harmonic transition-state theory on r2SCAN+rVV10//rev-vdW-DF2 gives the reaction MoH2(EtCp)2* + H* → MoH2(EtCp)* + EtCpH* on Mo(110) (EtCpH: 1-ethylcyclopentadiene) (remark: the same calculation in rev-vdW-DF2 missed its lab check on barriers; an adsorbate's ring lies on the surface, and has nearly left its metal; a much lower path may exist; only an estimate, as no saddle converged) a log10 of the forward rate constant in s⁻¹ (200 °C, per site at unit coverages) of -14.4, a log10 of the forward rate constant in s⁻¹ (300 °C, per site at unit coverages) of -9.5 and a log10 of the forward rate constant in s⁻¹ (400 °C, per site at unit coverages) of -6.1.

harmonic transition-state theory on r2SCAN+rVV10//rev-vdW-DF2 predicts that the decomposition of surface-bound Ir(CH₂CHCHCH₂) to surface-bound Ir(CH₂CHCHCH) and hydrogen adatom on Ir(100) (remark: the same calculation in rev-vdW-DF2 missed its lab check on barriers) has a log10 of the forward rate constant in s⁻¹ (200 °C) of 10.3, a log10 of the forward rate constant in s⁻¹ (300 °C) of 10.8, a log10 of the forward rate constant in s⁻¹ (400 °C) of 11.1 and a log10 of the backward rate constant in s⁻¹ (300 °C, per site at unit coverages) of 7.7.

harmonic transition-state theory on RPBE//rev-vdW-DF2 gives AlCl₃* → AlCl₂* + Cl* on NiAl(110), Al/Ni termination, 2.4 OCH(CH3)CH2NMe2 per nm² precoverage (1.64 nm² cell, dmap: 1-dimethylamino-2-propoxide) (remark: the layer has a lower arrangement that the search missed; the saddle has no imaginary mode on a rigid slab; the layer rearranges into a higher form than its reference, and a lower one may exist; may be too fast, as any rise to the separated fragments isn't counted) a log10 of the forward rate constant in s⁻¹ (200 °C) of 11.6, a log10 of the forward rate constant in s⁻¹ (300 °C) of 11.8 and a log10 of the forward rate constant in s⁻¹ (400 °C) of 11.9.

harmonic transition-state theory on r2SCAN+rVV10//rev-vdW-DF2 gives the reaction HfCp2Cl2* → HfCp2Cl* + Cl* on Hf/N-terminated HfN(100) (remark: the same calculation in rev-vdW-DF2 missed its lab check on barriers; the saddle has no imaginary mode on a rigid slab) a log10 of the forward rate constant in s⁻¹ (200 °C) of 6.7, a log10 of the forward rate constant in s⁻¹ (300 °C) of 7.7, a log10 of the forward rate constant in s⁻¹ (400 °C) of 8.3, a log10 of the backward rate constant in s⁻¹ (300 °C, per site at unit coverages) of -4.5 and a log10 of the reaction probability per collision from the gas (300 °C) of 0.0.

harmonic transition-state theory on r2SCAN+rVV10//rev-vdW-DF2 predicts that the reaction SiHCl3* → SiCl3* + H* on Si-terminated C54-TiSi2(111) precovered with 3.7 N(CH3)2 per nm² (1.36 nm² cell) (remark: the same calculation in rev-vdW-DF2 missed its lab check on clean surfaces' barriers; the barrier may be too high, as the path starts above the reactants' lowest state; the layer rearranges into a higher form than its reference, and a lower one may exist; DFT didn't follow the whole path; may be too fast, as any rise to the separated fragments isn't counted) has a log10 of the forward rate constant in s⁻¹ (200 °C) of -0.4, a log10 of the forward rate constant in s⁻¹ (300 °C) of 1.7, a log10 of the forward rate constant in s⁻¹ (400 °C) of 3.2 and a log10 of the reaction probability per collision from the gas (300 °C, if the layer doesn't block it) of -11.0.

harmonic transition-state theory on r2SCAN+rVV10//rev-vdW-DF2 predicts that the reaction Sc(N(CH3)2)3* → Sc(CH3NCH2)(N(CH3)2)2* + H* on Sc/Si-terminated ScSi(010) (axes c < a < b) (remark: the same calculation in rev-vdW-DF2 missed its lab check on barriers; the barrier may be too low, as DFT didn't follow the whole path) has a log10 of the forward rate constant in s⁻¹ (200 °C) of 5.4, a log10 of the forward rate constant in s⁻¹ (300 °C) of 6.6, a log10 of the forward rate constant in s⁻¹ (400 °C) of 7.5, a log10 of the backward rate constant in s⁻¹ (300 °C, per site at unit coverages) of 0.1 and a log10 of the reaction probability per collision from the gas (300 °C) of 0.0.

harmonic transition-state theory on optB88-vdW//rev-vdW-DF2 gives the reaction SiH3CH3* → CH3* + SiH3* on Si-terminated TaSi2(10-12) precovered with 7.9 CH3 per nm² (cell cross-section 1.53 nm^2) (remark: the same calculation in rev-vdW-DF2 missed its lab check on clean surfaces' barriers; the surface itself rearranges; the layer rearranges into a lower form than its reference; an adsorbed state may be short-lived; the layer has a lower arrangement that the search missed; the barrier may be too high, as the path starts above the reactants' lowest state; counts from the reactant's rearranged layer; the top may be too high, as its layer is in a higher form than the reactant's; further bonds break past the saddle) a log10 of the forward rate constant in s⁻¹ (200 °C) of -10.3, a log10 of the forward rate constant in s⁻¹ (300 °C) of -6.3 and a log10 of the forward rate constant in s⁻¹ (400 °C) of -3.5.

harmonic transition-state theory on RPBE//rev-vdW-DF2 gives the reaction (CH3)2NNH2* → N(CH3)2* + NH2* on Rh(111) precovered with 6.0 Cl per nm² (1.01 nm² cell) (remark: the layer rearranges into a higher form than its reference, and a lower one may exist; may be too fast, as any rise to the separated fragments isn't counted) a log10 of the forward rate constant in s⁻¹ (200 °C) of 6.7, a log10 of the forward rate constant in s⁻¹ (300 °C) of 8.0 and a log10 of the forward rate constant in s⁻¹ (400 °C) of 8.9.